Calculated properties

compound, symmetry, method, remark, compression modulus [GPa]
AuBiO2, #12, MACE-MPA-0 (machine-learned potential), -, 59
BaFe2SbAs, I4mm, HSE06, "doubtful: a missing or small moment may come from starting with too little spin, or none", 69
ZrTiNb4Mo6, #12, PET-OMat-S (machine-learned potential), -, 188
BeCdZn2S4, #160, GGA-PBEsol, -, 75
BaYS2F, #123, GGA-PBEsol, -, 68
CaO3, #41, GGA-PBEsol, -, 78
WRu2Ga, P4/mmm, PET-OMat-S (machine-learned potential), -, 249
Ba2Al4Si3Ge, #115, HSE06, -, 62